At the r²SCAN level, RbK3H4 in I4/mmm, No. 139 shows an electron effective mass of 0.54 m_e.
According to r2SCAN+U, Sr2Co(SeO3)3 in P-1 has an electron effective mass of 35.00 m_e.
According to r2SCAN+U, Ba2NiPoO6 in C2/m has an electron effective mass of 0.61 m_e.
At the r²SCAN level, Cs2RbIrO4 in I-4m2, No. 119 shows an electron effective mass of 2.20 m_e.